Computed values

With r²SCAN+D3(BJ), we obtain for BrCl₃CsOTa [P1] a V/N of 27.4 Å3/atom.
With DFT-PBEsol, we obtain for TiP₄ (titanium phosphide) [C2/m] a V/N of 16.4 Å3/atom.
Calculations on P₃Si₂Sn [P1] with vdW-DF3-opt1 yield a V/N of 22.1 Å3/atom.
Calculations on intermetallic TiAgZnIn [P4mm] with PET-OMAD-S (machine-learned potential) yield a V/N of 16.9 Å3/atom.